Simulation summary

La2PdIrMg4 [Amm2], on the lattice of La2PdIrIn4 / PET-OMAD-S (machine-learned potential) (remark: without LO-TO splitting) / ω_max(Γ): 279 1/cm
Al4PAs3 [Pmm2], -3% uniaxial strain along [001] / evGW@r2SCAN / calculated minimum vertical band gap: 2.015 eV
Pt2AgAu [No. 10], ε_biax = +2% in the (001) plane, all other strains zero / PET-MAD-S 1.6 (machine-learned potential) / minimum optical phonon frequency ω_min at the Γ point (imaginary modes negative): 64.14 1/cm
AlHfTaO6 [No. 102] / MACE-MPA-0+D3(BJ) (machine-learned potential) / minimum optical phonon frequency ω_min at the Γ point (imaginary modes negative): 63.06 1/cm